First-principles data

crystal; space group; functional; result
NbAg3; P4/nmm; LDA; density of states within about 0.2 eV of the Fermi level 0.566 states/eV per atom
Ga5N4As; Imm2, #44; PET-OMat-S (machine-learned potential); volume 14 Å³/atom